DFT results

Within r²SCAN with the coupling to phonons, aluminum titanium nitride (AlTi4N5) (#139) (spin-orbit: if heavy) is found to have a Sommerfeld coefficient γ in r2SCAN, with any correction for spin-orbit coupling of 17.81 mJ/(mol K²).
Within r²SCAN, vanadium osmium carbide (V2Os7C) (#187) is found to have a formation energy of -0.12 eV/atom.
The (110) surface of Heusler LiPd2Ga (Fm-3m) was studied in r²SCAN, where its work function equals 4.11 eV.
Within r²SCAN, lithium titanium iridium silicide (LiTiIrSi) (#216) is found to have a density of 8.65 g/cm³, an energy above competing phases of -116 meV/atom and a cohesive energy of 5.43 eV/atom.
Within r²SCAN+D4, orthorhombic germanium(II) selenide is found to have a formation energy of -0.22 eV/atom. Experimentally, GeSe (Pnma) has a formation enthalpy of -50.3 kJ/mol, or -0.261 eV/atom (298.15 K, fluorine combustion calorimetry).
indium tribromide (#70) was studied in r²SCAN, where its bulk modulus equals 13 GPa.
Within r²SCAN, the (010) surface of zinc tin nitride (#26) is found to have a surface energy of 0.99 J/m2.
GdYO2Te (#107) was studied in r²SCAN, where its shear modulus equals 41 GPa and its Young's modulus equals 106 GPa.
Within r²SCAN+U, hexavanadium tridecaoxide (#12) is found to have a formation energy of -2.40 eV/atom. Experiment gives it a formation enthalpy of -1062 kcal/mol, or -2.424 eV/atom (298 K).
Within r²SCAN+rVV10, germanium disulphide (#137) is found to have a static dielectric constant of 7.1.
barium cerium sulfide (Ba2CeS4) (#55) was studied in r²SCAN+rVV10, where its shear modulus equals 23 GPa and its Young's modulus equals 60 GPa.
The (01-12) surface of potassium niobium sulfide (KNbS2) (#160) was studied in r²SCAN (remark: may be polar), where its surface energy equals 0.92 J/m2.